rhombohedral Mg2TiSiO6 (space group R3, rhombohedral) by SevenNet-0+D3(BJ) (machine-learned potential) -> elastic constant C44 79.19 GPa, Poisson's ratio (Hill average) 0.284, longitudinal speed of sound in a polycrystal 8.745 km/s, transverse speed of sound in a polycrystal 4.802 km/s, elastic Debye temperature 751.4 K
tetragonal Sr2HfRuO6 (space group I4/m, tetragonal) by DFT (PBEsol) -> density of states within about 0.2 eV of the Fermi level 0.280 states/eV per atom, spin polarisation near the Fermi level -96.37 %, largest spin moment on one atom 1.077 μB
tungsten disulphide, 2D sheet, uniaxial strain of +1.5% parallel to the shortest primitive vector by DFT (PBE) -> computed smallest direct gap 1.746 eV
tetragonal K2OsMoO6 (space group P4/mmm, tetragonal) by PET-OMat-S (machine-learned potential) -> volume 12.3 Å³ per atom
monoclinic Ti3VO8 (space group C2/m, monoclinic), +3% [010] uniaxial strain by DFT (PBE) -> net magnetic moment 0.08 μB per atom
tetragonal RuCo2Ni2Si10 (space group I4mm, tetragonal), (001)-plane biaxial strain: -2.25% by LAK -> density of states within about 0.4 eV of the Fermi level 0.253 states/eV per atom
tetragonal Zn5S2Se3 (space group I-4m2, tetragonal), (100)-plane biaxial strain: +1.5% by PET-OMAD-S (machine-learned potential) -> volume 21.5 Å³ per atom
monoclinic V2PAsS6 (space group Cm, monoclinic) by PBE+D3(BJ) -> formation energy -0.57 eV per atom